| formula | symmetry | case | theory | energy relative to the unstrained cell [meV/atom] | uniaxial stress, positive in tension [GPa] |
|---|---|---|---|---|---|
| Co$_2$Ni$_2$Cu$_3$ | Imm2 | -0.5% uniaxial strain along [001] | EAM (force field) | 0.174 | -1.006 |